DFT results

## orthorhombic Au3 Ca2 Ga1 in Pmm2, same cell size and shape as Ba2Au3Ga
PBEsol results
remark: without LO-TO splitting
top optical phonon: 159 cm-1

## TaPt2S2Se4 in P3m1
rVV10 results
remark: without LO-TO splitting
top optical phonon: 312 cm-1

## AuSn2 in Pnnm, +4.5% biaxial strain in the (010) plane
PET-OMat-S (machine-learned potential) results
remark: doubtful: it relaxed to a cell whose proportions differ from the given one's by over 8%; without LO-TO splitting
top optical phonon: 138 cm-1

## tetragonal Ru6 Si1 Zn1 in P4/mmm, same cell size and shape as Fe6ZnSi
PBEsol results
remark: doubtful: it relaxed to a cell whose proportions differ from the given one's by over 8%; without LO-TO splitting
top optical phonon: 425 cm-1

## tetragonal Al1 Mo1 Ni2 in P4/mmm
r²SCAN results
remark: without LO-TO splitting
top optical phonon: 336 cm-1

## rhombohedral At1 Ca2 O6 Rb1 in R-3
HISS+SOC results
remark: without LO-TO splitting
top optical phonon: 726 cm-1

## orthorhombic O1 S8 W3 in Cmmm, at 6 gigapascals
MACE-MPA-0 (machine-learned potential) results
remark: without LO-TO splitting
top optical phonon: 512 cm-1

## rhombohedral Nb1 O1 in R-3m
rev-vdW-DF2 results
remark: without LO-TO splitting
top optical phonon: 388 cm-1

## rhombohedral Hg7 Se5 Te2 in R3m
r²SCAN results
remark: without LO-TO splitting
top optical phonon: 171 cm-1

## tetragonal Rh1 Ti2 V1 in P4/mmm
r²SCAN results
remark: without LO-TO splitting
top optical phonon: 303 cm-1

## monoclinic Mg2 Pb1 S2 Se2 Sn1 in Cm, under uniaxial strain of +2% in the [001] direction
r²SCAN results
remark: without LO-TO splitting
top optical phonon: 276 cm-1

## rhombohedral Bi1 La6 O12 in R-3
r²SCAN results
remark: without LO-TO splitting
top optical phonon: 556 cm-1